{"formula": "wurtzite aluminum nitride", "sg": "P63mc", "case": "lithium–lithium complex (Li_Al–Li_Al), charge -1, spin 1/2, about C1 symmetry, nucleus: Al with 4 N at 1.86 to 1.95 Å, 1.95 Å from the atom with the most spin", "xc": "DD-PBE0 on HSE06 geometries", "remark": "the ground state is unsure", "quadrupole coupling eQVzz/h of ²⁷Al [MHz]": 8.13, "net spin on the atom (in its Voronoi cell) [electrons]": 0.006}
{"formula": "alpha-alumina", "case": "carbon–silicon complex (C_Al–Si_Al), charge +1, spin 1/2, about C3 symmetry, nucleus: Al with 6 O at 1.84 to 1.97 Å, 2.84 Å from the atom with the most spin, mean of 3 alike", "xc": "HSE06", "quadrupole coupling eQVzz/h of ²⁷Al [MHz]": 5.80, "field-gradient asymmetry η": 0.42, "net spin on the atom (in its Voronoi cell) [electrons]": 0.001}